First-principles data

With rev-vdW-DF2, we obtain for P in place of one Ru atom 2.3 Å below the stepped Ru(10-15) surface (remark: this method missed its lab check on pure metals) a ΔE_sub (P from PH3(g) − 3/2 H2(g), Ru to Ru(s)) of -0.39 eV and an energy of segregation from the corresponding site 3.9 Å deep to this site (negative if favorable) of -0.59 eV.

Calculations on substitutional Ni at a top-layer Si site of the Si-terminated PtSi(011) surface (lattice parameters b < a < c, Ni moves off the lattice site on relaxation) with RPBE on rescaled rev-vdW-DF2 geometries (remark: the same calculation in rev-vdW-DF2 missed its lab check on pure metals) yield a substitutional defect formation energy E_f (μ_Ni from ferromagnetic bulk Ni, μ_Si from bulk Si) of 0.41 eV and an energy of segregation from the corresponding site 5.1 Å deep to this site (negative if favorable) of -0.50 eV.

With rev-vdW-DF2, we obtain for O in place of one Rh atom in the top plane of the stepped Rh(211) surface (O relaxes off the site) (remark: this method missed its lab check on pure metals) an E_f(O_Rh) referenced to H2O(g) − H2(g) and solid Rh of 0.53 eV and an energy of segregation from the corresponding site 4.5 Å deep to this site (negative if favorable) of -3.08 eV.

Calculations on one molybdenum atom incorporated on the nickel sublattice of NiSi at 5.0 Å below the Ni/Si-terminated (010) face (shortest axis b, longest axis c) with r2SCAN+rVV10 on rescaled rev-vdW-DF2 geometries (remark: the same calculation in rev-vdW-DF2 missed its lab check on pure metals) yield a ΔE for host + Mo(s) → host with Mo replacing one Ni + Ni(s, ferromagnetic) of 1.81 eV.

Calculations on a single Pt_Al defect in the first atomic layer of NiAl(110) (Al/Ni termination) with r2SCAN+rVV10 on rescaled rev-vdW-DF2 geometries (remark: the same calculation in rev-vdW-DF2 missed its lab check on pure metals) yield a ΔE_sub (Pt from Pt(s), Al to Al(s)) of 0.92 eV and an energy of segregation from the corresponding site 4.2 Å deep to this site (negative if favorable) of 0.15 eV.

With RPBE on rescaled rev-vdW-DF2 geometries, we obtain for a single Ru-for-Ta substitution 1.3 Å under the terminating Al plane of Al3Ta(110) (remark: the same calculation in rev-vdW-DF2 missed its lab check on pure metals) a ΔE_sub (Ru from Ru(s), Ta to Ta(s)) of 0.10 eV and an energy of segregation from the corresponding site 4.0 Å deep to this site (negative if favorable) of 0.14 eV.

With PBEsol on r2SCAN geometries, we obtain for substitutional antimony on an zirconium site in a-Zr61Ni39 (arithmetic mean over sites) (remark: not checked against measurements; a learned potential made the glass; only 2 sites gave a value) an E_sub with μ_Sb and μ_Zr set to the bulk elements of -0.77 eV.

Calculations on Ru_Si in the surface plane of C54-TiSi2(111) (Si termination) (axes chosen so that a < b < c) with RPBE on rescaled rev-vdW-DF2 geometries (remark: the same calculation in rev-vdW-DF2 missed its lab check on pure metals; the clean surface is partly reconstructed) yield a ΔE_sub (Ru from Ru(s), Si to Si(s)) of 0.87 eV and an energy of segregation from the corresponding site 4.4 Å deep to this site (negative if favorable) of -0.08 eV.

Calculations on I in place of one Si atom in the top plane of the Si-terminated NbSi2(10-12) surface (I relaxes off the site) with rev-vdW-DF2 (remark: this method missed its lab check on pure metals) yield a substitution energy of I for Si (I referenced to gas-phase HI minus ½ H2, Si to solid Si) of -1.27 eV and an energy of segregation from the corresponding site 4.1 Å deep to this site (negative if favorable) of -4.17 eV.

With r2SCAN+rVV10 on rescaled rev-vdW-DF2 geometries, we obtain for Br in place of one Si atom 2.7 Å below the Si-terminated IrSi(011) surface (axes b < a < c) (remark: the same calculation in rev-vdW-DF2 missed its lab check on pure metals; a whole plane shifted sideways, so it may depend on the slab's size) a substitution energy of Br for Si (Br referenced to gas-phase HBr minus ½ H2, Si to solid Si) of 4.90 eV.

Calculations on the Ir_Mo defect 2.1 Å below the Mo(110) surface with BEEF-vdW on rescaled rev-vdW-DF2 geometries (remark: the same calculation in rev-vdW-DF2 missed its lab check on pure metals) yield a ΔE_sub (Ir from Ir(s), Mo to Mo(s)) of 0.38 eV and an energy of segregation from the corresponding site 4.4 Å deep to this site (negative if favorable) of 0.05 eV.

With rev-vdW-DF2, we obtain for Sb in place of one Si atom 4.4 Å below the Si-terminated tetragonal MoSi2(112) surface (remark: this method missed its lab check on pure metals) a ΔE_sub (Sb from SbH3(g) − 3/2 H2(g), Si to Si(s)) of 0.28 eV.

With r²SCAN, we obtain for substitutional silver on an titanium site in a-Ti42C17N41 (arithmetic mean over sites) (remark: not checked against measurements; a learned potential made the glass) an E_sub with μ_Ag and μ_Ti set to the bulk elements of 4.86 eV.

Calculations on Al in place of one Ru atom 4.2 Å below the Ru/Si-terminated CsCl-type RuSi(110) surface with rev-vdW-DF2 (remark: this method missed its lab check on pure metals) yield a ΔE_sub (Al from Al(s), Ru to Ru(s)) of 2.29 eV.

With RPBE on rescaled rev-vdW-DF2 geometries, we obtain for the W_Pd defect 4.5 Å below the Pd(111) surface (remark: the same calculation in rev-vdW-DF2 missed its lab check on pure metals) a ΔE_sub (W from W(s), Pd to Pd(s)) of -1.29 eV.

With RPBE on rescaled rev-vdW-DF2 geometries, we obtain for one iodine atom incorporated on the aluminum sublattice of RhAl at 4.3 Å below the Al/Rh-terminated (110) face (remark: the same calculation in rev-vdW-DF2 missed its lab check on pure metals) a substitution energy of I for Al (I referenced to gas-phase HI minus ½ H2, Al to solid Al) of 6.53 eV.